We ran r2SCAN on orthorhombic CdCu2Se4Si in Pmn21, no. 31 (remark: signs depend on the cell's orientation) and found that its piezoelectric stress coefficient e15 is 0.09 C/m2, its piezoelectric stress coefficient e24 is 0.06 C/m2, its piezoelectric stress coefficient e31 is 0.12 C/m2, its piezoelectric stress coefficient e32 is 0.14 C/m2 and its piezoelectric stress coefficient e33 is -0.21 C/m2.
When orthorhombic B3BiNiO7 in Aem2, no. 39 is calculated with r²SCAN+U and HSE06 (remark: signs depend on the cell's orientation), the piezoelectric stress coefficient e15 is 0.48 C/m2, the piezoelectric stress coefficient e24 is 0.86 C/m2, the piezoelectric stress coefficient e31 is 0.93 C/m2, the piezoelectric stress coefficient e32 is 1.32 C/m2 and the piezoelectric stress coefficient e33 is 1.41 C/m2.
We ran r2SCAN on monoclinic Cu2MgS3SeSi in Cm, no. 8 (remark: signs depend on the cell's orientation) and found that its piezoelectric stress coefficient e31 is 0.29 C/m2, its piezoelectric stress coefficient e32 is -0.26 C/m2, its piezoelectric stress coefficient e33 is 0.10 C/m2 and its piezoelectric stress coefficient e35 is -0.02 C/m2.
We ran r2SCAN on BiTaO4 in Pnc2 (remark: signs depend on the cell's orientation) and found that its piezoelectric stress coefficient e15 is 1.80 C/m2, its piezoelectric stress coefficient e24 is 2.48 C/m2, its piezoelectric stress coefficient e31 is 1.00 C/m2, its piezoelectric stress coefficient e32 is 2.21 C/m2 and its piezoelectric stress coefficient e33 is 2.22 C/m2.
We ran r²SCAN+rVV10 and r²SCAN on monoclinic B2CaH10N2 in C2, no. 5 (remark: signs depend on the cell's orientation) and found that its piezoelectric stress coefficient e14 is -0.14 C/m2, its piezoelectric stress coefficient e16 is -0.31 C/m2, its piezoelectric stress coefficient e21 is -0.06 C/m2, its piezoelectric stress coefficient e22 is -0.42 C/m2, its piezoelectric stress coefficient e23 is 0.12 C/m2 and its piezoelectric stress coefficient e25 is -0.05 C/m2.
We ran r2SCAN on cubic Co4CuGaS8 in F-43m, no. 216 (remark: signs depend on the cell's orientation) and found that its piezoelectric stress coefficient e14 is 0.08 C/m2.
When hexagonal AlCsF4 in P-62m, no. 189 is calculated with r2SCAN (remark: signs depend on the cell's orientation), the piezoelectric stress coefficient e11 is 0.06 C/m2.
When cubic As4GeSe8 in F-43m, no. 216 is calculated with r²SCAN+rVV10 and r²SCAN (remark: signs depend on the cell's orientation), the piezoelectric stress coefficient e14 is -0.26 C/m2.
We ran r²SCAN+U and HSE06 on MnV5O12 in C2 (remark: signs depend on the cell's orientation) and found that its piezoelectric stress coefficient e14 is 0.01 C/m2, its piezoelectric stress coefficient e16 is -0.20 C/m2, its piezoelectric stress coefficient e21 is -0.19 C/m2, its piezoelectric stress coefficient e22 is -0.34 C/m2, its piezoelectric stress coefficient e23 is -0.02 C/m2 and its piezoelectric stress coefficient e25 is 0.09 C/m2.
We ran r²SCAN+rVV10 and r²SCAN on Mg2HgSe3 in Cc (remark: signs depend on the cell's orientation) and found that its piezoelectric stress coefficient e31 is 0.16 C/m2, its piezoelectric stress coefficient e32 is 0.15 C/m2, its piezoelectric stress coefficient e33 is -0.29 C/m2 and its piezoelectric stress coefficient e35 is 0.01 C/m2.
We ran r2SCAN on CuAu-ordered GaAs0.5P0.5 (remark: signs depend on the cell's orientation) and found that its piezoelectric stress coefficient e15 is -0.20 C/m2 and its piezoelectric stress coefficient e31 is -0.19 C/m2.
When triclinic BaCu2S3SeSn in P1, no. 1 is calculated with r²SCAN+rVV10 and r²SCAN (remark: signs depend on the cell's orientation), the piezoelectric stress coefficient e11 is 0.18 C/m2, the piezoelectric stress coefficient e12 is 0.10 C/m2, the piezoelectric stress coefficient e13 is -0.11 C/m2, the piezoelectric stress coefficient e14 is 0.03 C/m2, the piezoelectric stress coefficient e15 is -0.03 C/m2 and the piezoelectric stress coefficient e16 is 0.16 C/m2.
We ran r2SCAN on monoclinic AsBePSn in Cc, no. 9 (remark: signs depend on the cell's orientation) and found that its piezoelectric stress coefficient e31 is -0.06 C/m2, its piezoelectric stress coefficient e32 is 0.05 C/m2, its piezoelectric stress coefficient e33 is 0.00 C/m2 and its piezoelectric stress coefficient e35 is -0.01 C/m2.
We ran r2SCAN on monoclinic O9Pb3Ti2Zr in Cm, no. 8 (remark: signs depend on the cell's orientation) and found that its piezoelectric stress coefficient e11 is 4.43 C/m2, its piezoelectric stress coefficient e12 is 1.74 C/m2, its piezoelectric stress coefficient e13 is 0.40 C/m2, its piezoelectric stress coefficient e15 is -1.17 C/m2, its piezoelectric stress coefficient e24 is 1.30 C/m2 and its piezoelectric stress coefficient e26 is 5.09 C/m2.
When AgMn2InTe4 in I-42m is calculated with r²SCAN+rVV10 and PBEsol+U (remark: signs depend on the cell's orientation), the piezoelectric stress coefficient e14 is 0.05 C/m2 and the piezoelectric stress coefficient e36 is 0.07 C/m2.
We ran r2SCAN on hexagonal CFLaO3 in P-62m, no. 189 (remark: signs depend on the cell's orientation) and found that its piezoelectric stress coefficient e11 is -0.80 C/m2.